DFT results

NbIrCo2 (No. 123), neutral Co vacancy defect (Vac_Co), supercell of 32 atoms by BLYP -> density of states within about 0.4 eV of the Fermi energy 0.953 states/eV per atom
SO3 (No. 14), substitutional Pd impurity at the S site (Pd_S), 1 out of 8 by r2SCAN+rVV10 -> volume change per atom -0.499 %
Sc8Fe3RuPd4 (I4/mmm) by SevenNet-0 (machine-learned potential) -> cell volume per atom 16.7 Å³/atom
(010) Rh6CuAl5 surface (No. 65), 12.6 Å thick film by PBEsol -> density of states within about 0.2 eV of the Fermi energy 0.470 states/eV per atom